Computed values

GGA-PBE predicts that an oxygen atom occupying a nitrogen lattice site (3-fold site) in magnesium silicon nitride (MgSiN₂) (R3m) (sublattice concentration 1/14) has a unit cell dimension a of 3.182 Å, a c of 15.83 Å, an average of the 3 shortest interatomic distances from the doping site of 1.894 Å and a lattice volume change on a per-atom basis of 2.117 %. GGA-PBE predicts that a slab model of the (101̄0) surface of MgIn₅ (film thickness ca. 10 Å, Miller–Bravais indices {11-20} in the underlying hexagonal lattice) has a unit cell dimension a of 5.401 Å, a b lattice parameter of 5.828 Å, an average nearest-neighbor distance of 3.230 Å and a thickness excluding van der Waals radii of 8.060 Å.